Simulation summary

| formula | case | theory | remark | share of the conduction band edge on Nb [%] | spin splitting of the conduction band edge (minority minus majority) [eV] |
|---|---|---|---|---|---|
| beta-Ga2O3 (C2/m) containing 3.2×10²¹ niobium atoms per cubic centimeter in place of 8.33% of its gallium atoms | periodic supercell, dopant charge state q = 0, site next to 6 O, undoped r2SCAN cell parameters, site point group m, SOC not included | r2SCAN meta-GGA | not checked against measurements; dopant states pin the Fermi level, so the carrier count is an estimate | 20 | 0.164 |
| R3m InGaZnO4 with 11.1% of the In atoms replaced by Nb (1.4×10²¹ cm⁻³) | crystal with separate Ga and Zn layers, neutral dopants in a periodic supercell, undoped r2SCAN lattice parameters, Cs site symmetry, without SOC | TASK on r2SCAN geometries | not checked against measurements; another form is close in energy, and other methods may prefer it; dopant states pin the Fermi level, so the carrier count is an estimate | 12 | 0.109 |
| 2H-MoTe2 (P63/mmc) doped on the Mo site to Nb/(Nb + Mo) = 12.5% (1.6×10²¹ cm⁻³) | non-SOC calculation, bulk layered phase, ordered array of charge-neutral dopants, undoped lattice constants from r2SCAN+rVV10 | HSE06 on r2SCAN+rVV10 geometries | not checked against measurements | 3.8 | 0.024 |
| R3m InGaZnO4 with 11.1% of the Ga atoms replaced by Nb (1.4×10²¹ cm⁻³) | crystal with separate Ga and Zn layers, neutral dopants in a periodic supercell, undoped r2SCAN lattice parameters, Cs site symmetry, without SOC | LAK on r2SCAN geometries | not checked against measurements; another form is close in energy, and other methods may prefer it | 1.0 | 0.016 |